DFT results

With PBE0, we obtain for HfGeSi₂O₈ (P2₁, no. 4) (remark: doubtful: it includes the strain energy of another functional's geometry) a ΔE_mix vs. P21 HfSiO₄ and P21 GeSiO₄ of 4.452 meV/atom.